Calculated properties

| Compound | Space group | Case | Method | Remark | Result |
|---|---|---|---|---|---|
| Fe2CoNi | P4/mmm | (110) surface, 8.1 Å film | PET-OMat-S (machine-learned potential) | - | surface energy 2.00 J/m2 |
| TiNbGa2 | Pmmm | (110) surface, 6.8 Å film | PW91 | - | density of states within about 0.2 eV of the Fermi level 0.893 states/eV per atom |
| Mo2SSeTe2 | Cm | neutral S vacancy (site 2 of 2), 24-atom cell, from the pure elements | rVV10 | - | formation energy 3.35 eV |
| MgPb | Pmma, No. 51 | (100) face, film thickness 13.3 Å | r2SCAN+rVV10 | doubtful: the k-mesh, or the interpolation on it, may be too coarse | density of states within about 0.2 eV of the Fermi level 0.376 states/eV per atom |
| AlInO3 | R3c, No. 161 | neutral point defect V_Al, 40-atom supercell | LDA | - | net spin moment of the cell 2.992 μB; largest spin moment on one atom 0.283 μB |
| ScAlO3 | R32 | F substituting for O (next to 2 Al), 16.7% F | SCAN | - | net spin moment of the cell 1 μB; largest spin moment on one atom 0.404 μB |
| Ti3Hf2C2N3 | R3m, No. 160 | - | PET-MAD-S 1.6 (machine-learned potential) | - | formation energy -1.65 eV/atom |
| Nb2WMoS8 | Pmm2 | Ta substituting for Mo, 1 in 4 | LDA | doubtful: it includes the strain energy of another functional's geometry | substitution energy -0.43 eV |
| PtSSe | P3m1, No. 156 | neutral point defect V_Pt (site 3 of 4), supercell size: 36 atoms, reference: pure elements | PBE+D3(BJ) | - | formation energy 2.77 eV |
| Lu2FeNi3B4C2 | C222, No. 21 | - | LDA | - | mean distance from Fe to its 4 nearest neighbours 1.969 Å |
| MgSiN2 | R3m, No. 160 | (11-20) face, film thickness 6.2 Å | SevenNet-0 (machine-learned potential) | - | surface energy 1.05 J/m2 |
| ordered Sb2Se0.5Te2.5 | Cm, No. 8 | - | MACE-MPA-0 (machine-learned potential) | - | bulk modulus 19 GPa |